Simulation summary

trigonal AlPSnS (P3m1); HSE06+D3; calculated band gap 1.65 eV